DFT results

## hafnium indium carbide MAX phase
PBE results
DOS within ~0.2 eV of EF: 0.244 states/eV per atom

## NaMg4LaP4 (space group P2/m)
HSE06@PBE results
calculated lowest direct band-gap energy E_dir: 1.632 eV

## ZrTiN2 (space group R-3m)
r2SCAN results
DOS within ~0.2 eV of EF: 0.393 states/eV per atom
average Fermi velocity: 6.832 10⁵ m/s

## stannic oxide (space group P3221)
PBEsol results
a-axis length: 5.227 Å
length of lattice vector c: 6.258 Å
crystallographic density Dx: 5.071 g cm⁻³
average nearest-neighbour interatomic distance: 1.957 Å
experiment: SnO2 (tetragonal, P42/mnm): density 6950 kg/m³ (293 K)

## PbGeCSe (space group R3m), 2 GPa
r2SCAN results
volume per atom: 24 Å³ per atom

## In3P2As (space group P3m1)
PBE results
remark: doubtful
isotropic shear modulus μ (Hill approximation): 24.95 GPa
aggregate Young's modulus Y (VRH): 65.04 GPa
single-crystal elastic constant C11: 91.17 GPa
single-crystal elastic constant C12: 44.09 GPa
single-crystal elastic constant C13: 29.79 GPa
single-crystal elastic constant C33: 106.3 GPa

## Li2TiWO6 (space group R3)
mBJ results
directional harmonic mean hole mass ⟨1/mh*⟩⁻¹: 2.485 m_0

## YNbSe2Te2 (space group P-6m2)
PBE+D3(BJ) results
DOS within ~0.4 eV of EF: 0.846 states/eV per atom

## Sc2AlN3 (space group I4/mmm)
PET-MAD-S 1.6 (machine-learned potential) results
K0: 201 GPa

## IrPdNi2Si2Ge2 (space group Pm), (001) plane strained biaxially by -1.5%
PBEsol results
DOS within ~0.2 eV of EF: 0.310 states/eV per atom
energy relative to the unstrained structure: 5.382 meV atom⁻¹
average in-plane normal stress (+ tensile, − compressive): -4.245 GPa

## Ti5S8 (space group C2/m), (001) plane strained biaxially by -1.2%
GFN1-xTB (tight binding) results
remark: doubtful: it relaxed to a cell whose proportions differ from the given one's by over 8%
volume per atom: 17 Å³ per atom

## Pb2Ti2P3F3 (space group Pmmm), -4.5% biaxial strain in (001), no Poisson relaxation
PBEsol results
DOS within ~0.2 eV of EF: 0.374 states/eV per atom
energy relative to the unstrained structure: 55.57 meV atom⁻¹
average in-plane normal stress (+ tensile, − compressive): -12.15 GPa